Computed values

1. tetragonal LaMgSi2 [I41/amd]: r²SCAN ΔE_f -0.59 eV/atom
2. triclinic FeLi3MoO5 [P1]: r²SCAN ΔE_f -2.10 eV/atom